Calculated properties

Q: What does r2SCAN meta-GGA give for Sr₃Ta₄O₁₂F₂ [R3̄m]?
A: The shear modulus μ is 98 GPa and the Young's modulus E is 240 GPa.